Computed values

interstitial H near the polar-face SiO$_{2}$/4H-SiC interfaces, model 3, 2.3 Å into the 4H-SiC from interface 2, the C face, (000-1), of 4H-SiC against SiO2, bonded to 1 C at charge +1, bonded to 3 Si at charge -1 by TASK (remark: one site in one model; its depth differs with its charge; the same calculation in HSE06 missed its lab check) => effective U for charge state 0 -1.46 eV